| Compound | Case | Theory | Remark | Result |
|---|---|---|---|---|
| amorphous Al0.7Ge0.3O1.65 on Ge | - | dielectric-dependent PBE0 | a learned potential made the glass; this method failed its lab check | computed insulator gap 6.655 eV |
| trigonal Ge2Sb2Te5(0001)/SiC(110) [F-43m] heterointerface | - | r2SCAN+rVV10 with HSE06 band edges | - | valence offset (film less substrate) 1.31 eV; conduction offset (film less substrate) -0.58 eV |
| interface between largely disordered Au3Al and amorphous ZrO2, interfacial oxygen 4.5 nm⁻² | - | r2SCAN | a learned potential made the glass; this method failed its lab check | effective work function 4.841 eV |
| tetragonal InGaSb2(001) [zincblende (100)]/orthorhombic AlO2H(100) heterointerface | - | r2SCAN+rVV10 with HSE06 band edges | - | valence offset (film less substrate) 4.02 eV; conduction offset (film less substrate) -3.72 eV |
| rhombohedral CaCO3(10-14) covered by orthorhombic CrB(021) | - | r2SCAN+rVV10 with HSE06 band edges | this method failed a lab check: a barrier's change between two metals on one substrate | electron barrier 3.62 eV; hole barrier 3.51 eV |
| amorphous Sc0.6Si0.4O1.7/4H-SiC interface | - | dielectric-dependent PBE0 | a learned potential made the glass | computed insulator gap 7.045 eV |
| TaNi2Ga/AlGaN2(000-1) metal-semiconductor junction | - | r2SCAN with HSE06 band edges | this method failed its lab check | electron barrier 1.82 eV; hole barrier 2.36 eV |
| cubic TbHg(111) with a cubic Cu(111) overlayer | - | r2SCAN+rVV10 | - | work of separation 2.42 J/m²; shortest distance across 2.57 Å; contact potential 1.08 eV |
| tetragonal CuInSe2(110) with a cubic CuBr(110) overlayer | - | r2SCAN+rVV10 | - | work of separation 0.66 J/m²; shortest distance across 2.32 Å; interface dipole 0.00 eV |
| Cl as an interstitial at the interface of NiGe(212) on Ge(001) | 1.55×10¹⁴ per cm² | HSE06 | another sort of site lies lower; the contact is strongly strained; an idealized interface; the same calculation in r2SCAN failed its lab check | energy relative to the main interface site (as an interstitial, in the interior of Ge) 2.01 eV; energy relative to the main interface site (as an interstitial, in the interface) 0.00 eV; energy relative to the main interface site (as an interstitial, in the interior of NiGe) 3.10 eV |
| cubic Ag2MoO4(110) with a cubic MgPd(110) overlayer | - | r2SCAN+rVV10 | - | shortest distance across 2.02 Å; interface dipole -0.56 eV |
| interface between PtZn and amorphous HfO2 | - | r2SCAN | a learned potential made the glass | work function of the parted electrode 4.326 eV; unrelaxed work of separation 1.501 J/m² |